Simulation summary

| crystal | space group | case | theory | remark | result | experiment |
|---|---|---|---|---|---|---|
| hcp Os | - | - | r2SCAN | - | crystallographic density D_x 22.49 g cm⁻³; average nearest-neighbor distance 2.678 Å; a-axis lattice constant 2.739 Å; lattice parameter c 4.323 Å; average distance from the Os site to its 12 nearest neighbors 2.709 Å | density = 22570 kg/m³ (at STP), a = 2.734, c = 4.32 Å (hcp) |
| Pb4SSe2Te | Pm | - | r2SCAN+rVV10 | - | crystallographic density D_x 7.878 g cm⁻³; average nearest-neighbor distance 2.949 Å; a-axis lattice constant 4.417 Å; cell parameter along the b axis 4.373 Å; lattice parameter c 12.51 Å; conventional-cell β 90.60 degrees | - |
| ZrCrN2 | P-3m1 | - | PBEsol | not the ground state | crystallographic density D_x 6.833 g cm⁻³; average nearest-neighbor distance 2.143 Å; a-axis lattice constant 3.010 Å; lattice parameter c 5.305 Å; average distance from the Cr site to its 6 nearest neighbors 2.097 Å | - |
| YGaO3 | R3c | - | PBE | - | crystallographic density D_x 5.849 g cm⁻³; average nearest-neighbor distance 2.021 Å; a-axis lattice constant 5.450 Å; lattice parameter c 13.68 Å; average distance from the Y site to its 6 nearest neighbors 2.313 Å | - |
| LiCaTiH6 | F-43m | - | PBE | - | crystallographic density D_x 1.612 g cm⁻³; average nearest-neighbor distance 1.935 Å; a-axis lattice constant 7.464 Å; average distance from the Ca site to its 12 nearest neighbors 2.639 Å | - |
| TiCoCuAg | P4mm | - | PBEsol | - | crystallographic density D_x 8.575 g cm⁻³; average nearest-neighbor distance 2.517 Å; a-axis lattice constant 3.046 Å; lattice parameter c 5.808 Å; average distance from the Ag site to its 13 nearest neighbors 2.797 Å | - |
| RbNiI3 | P63/mmc | - | PBE | - | crystallographic density D_x 4.560 g cm⁻³; average nearest-neighbor distance 3.017 Å; a-axis lattice constant 8.055 Å; lattice parameter c 6.804 Å; average distance from the I site to its 2 nearest neighbors 2.764 Å | - |
| VPF | Cmmm | - | PBEsol | not the ground state | crystallographic density D_x 3.950 g cm⁻³; average nearest-neighbor distance 2.115 Å; a-axis lattice constant 6.913 Å; cell parameter along the b axis 8.469 Å; lattice parameter c 2.899 Å; average distance from the P site to its 3 nearest neighbors 2.352 Å | - |
| TiO2 | P3121 | - | PBE | - | crystallographic density D_x 2.193 g cm⁻³; average nearest-neighbor distance 1.822 Å; a-axis lattice constant 5.756 Å; lattice parameter c 6.323 Å; minimum Ti–neighbor distance d_min 1.822 Å | TiO2 (rutile, P42/mnm): density = 4.2 g/cm³ |
| ZrGeCl6 | P-31m | - | rev-vdW-DF2 | - | crystallographic density D_x 2.768 g cm⁻³; average nearest-neighbor distance 2.510 Å; a-axis lattice constant 6.222 Å; lattice parameter c 6.736 Å; average distance from the Ge site to its 6 nearest neighbors 2.690 Å | - |
| MgSe2O5 | C2/c | - | PBEsol | - | crystallographic density D_x 4.113 g cm⁻³; average nearest-neighbor distance 1.757 Å; a-axis lattice constant 7.933 Å; cell parameter along the b axis 10.66 Å; lattice parameter c 5.575 Å; conventional-cell β 116.0 degrees | - |
| InLiSe | P4/mmm | - | PBE | - | crystallographic density D_x 4.302 g cm⁻³; average nearest-neighbor distance 2.686 Å; a-axis lattice constant 3.744 Å; lattice parameter c 5.527 Å; average distance from the Li site to its 4 nearest neighbors 2.647 Å | - |
| TaLi2 | Cmmm | - | PBEsol | - | crystallographic density D_x 6.094 g cm⁻³; average nearest-neighbor distance 2.686 Å; a-axis lattice constant 2.788 Å; cell parameter along the b axis 14.77 Å; lattice parameter c 5.156 Å; average distance from the Li site to its 12 nearest neighbors 2.982 Å | - |
| SnHfGe2 | P-4m2 | - | PBEsol | - | crystallographic density D_x 6.439 g cm⁻³; average nearest-neighbor distance 2.639 Å; a-axis lattice constant 4.310 Å; lattice parameter c 6.143 Å; average distance from the Hf site to its 4 nearest neighbors 2.632 Å | - |
| TcO3 | Pm-3m | - | PBE | - | crystallographic density D_x 4.557 g cm⁻³; a-axis lattice constant 3.760 Å | - |
| rock-salt SnS | Fm-3m | - | rVV10 | - | crystallographic density D_x 4.899 g cm⁻³; average nearest-neighbor distance 2.945 Å; a-axis lattice constant 5.891 Å; minimum Sn–neighbor distance d_min 2.945 Å | a = 5.8 Å (NaCl type, 298 K); SnS (Pnma): density = 5.08 g/cm³ (288 to 298 K) |
| Ce3Tl | Pm-3m | (001)-plane biaxial strain: +3% | PBEsol | - | crystallographic density D_x 9.690 g cm⁻³; average nearest-neighbor distance 3.325 Å; shortest bond length from Tl to its first coordination sphere 3.325 Å; longest Tl bond length in the first coordination shell 3.430 Å; lattice strain perpendicular to the (001) planes -3.412 % | - |
| cubic perovskite CdHfO3 | - | - | r2SCAN | - | crystallographic density D_x 8.418 g cm⁻³; a-axis lattice constant 4.059 Å | - |
| SrMgSeTe | R3m | - | PBE | - | crystallographic density D_x 4.583 g cm⁻³; average nearest-neighbor distance 2.975 Å; a-axis lattice constant 4.334 Å; lattice parameter c 21.28 Å; average distance from the Sr site to its 6 nearest neighbors 3.207 Å | - |
| NbMoS4 | Cm | - | r2SCAN+rVV10 | - | crystallographic density D_x 4.702 g cm⁻³; average nearest-neighbor distance 2.422 Å; a-axis lattice constant 12.25 Å; cell parameter along the b axis 3.266 Å; lattice parameter c 5.668 Å; conventional-cell β 98.94 degrees | - |
| Ta3CrO8 | Immm | - | PBE | - | crystallographic density D_x 8.644 g cm⁻³; average nearest-neighbor distance 2.011 Å; a-axis lattice constant 5.966 Å; cell parameter along the b axis 6.768 Å; lattice parameter c 6.878 Å; average distance from the Ta site to its 6 nearest neighbors 2.041 Å | - |
| PbGa | I-4m2 | - | PBE | - | crystallographic density D_x 8.697 g cm⁻³; average nearest-neighbor distance 2.973 Å; a-axis lattice constant 5.722 Å; lattice parameter c 3.230 Å; average distance from the Ga site to its 6 nearest neighbors 3.058 Å | - |
| PbSiCSn | P3m1 | - | PBE | - | crystallographic density D_x 6.598 g cm⁻³; average nearest-neighbor distance 2.300 Å; a-axis lattice constant 3.963 Å; lattice parameter c 13.54 Å; average Pb-site bond length (first coordination sphere) 2.623 Å | - |
| Li2MgI4 | P-42m | - | PBE | - | crystallographic density D_x 3.416 g cm⁻³; average nearest-neighbor distance 2.776 Å; a-axis lattice constant 6.518 Å; lattice parameter c 6.246 Å; average distance from the Mg site to its 4 nearest neighbors 2.767 Å | - |
| In4As3N | P-43m | - | PBEsol | - | crystallographic density D_x 5.915 g cm⁻³; average nearest-neighbor distance 2.386 Å; a-axis lattice constant 5.808 Å; average In-site bond length (first coordination sphere) 2.248 Å | - |
| Ta2Nb3P5 | R-3m | - | r2SCAN | - | crystallographic density D_x 8.111 g cm⁻³; average nearest-neighbor distance 2.495 Å; a-axis lattice constant 3.585 Å; lattice parameter c 43.89 Å; average distance from the P site to its 6 nearest neighbors 2.537 Å | - |
| TiNbSi2 | P4/mmm | - | PBE | - | crystallographic density D_x 4.872 g cm⁻³; average nearest-neighbor distance 2.558 Å; a-axis lattice constant 3.622 Å; lattice parameter c 5.116 Å; average distance from the Si site to its 6 nearest neighbors 2.560 Å | - |
| Ba3Ru2SnO9 | Cmmm | - | PBE | - | crystallographic density D_x 7.101 g cm⁻³; average nearest-neighbor distance 2.196 Å; a-axis lattice constant 5.783 Å; cell parameter along the b axis 17.35 Å; lattice parameter c 4.088 Å; average distance from the Ru site to its 6 nearest neighbors 2.030 Å | - |
| SmS | Fm-3m | uniaxially strained by -1% along [110] | PBEsol | - | crystallographic density D_x 6.615 g cm⁻³; average nearest-neighbor distance 2.837 Å; shortest bond length from Sm to its first coordination sphere 2.837 Å; longest Sm bond length in the first coordination shell 2.845 Å; mean lateral strain ε_lat 0.265 % | unstrained SmS (Fm-3m): density = 5.64 g/cm³ (pycnometry) |
| TaSbO5 | I4mm | - | PBEsol | - | crystallographic density D_x 4.895 g cm⁻³; average nearest-neighbor distance 1.902 Å; a-axis lattice constant 5.297 Å; lattice parameter c 9.253 Å; average distance from the Sb site to its 5 nearest neighbors 1.922 Å | - |
| WHfSSe3 | P3m1 | - | PBE+D3(BJ) | - | crystallographic density D_x 8.243 g cm⁻³; average nearest-neighbor distance 2.561 Å; a-axis lattice constant 3.422 Å; lattice parameter c 12.54 Å; average distance from the Hf site to its 6 nearest neighbors 2.582 Å | - |
| TaV2 Laves phase | Fd-3m | uniaxially strained by +1% along [001] | r2SCAN | - | crystallographic density D_x 10.47 g cm⁻³; average nearest-neighbor distance 2.646 Å; shortest bond length from Ta to its first coordination sphere 2.936 Å; longest Ta bond length in the first coordination shell 3.077 Å; mean lateral strain ε_lat -0.393 % | - |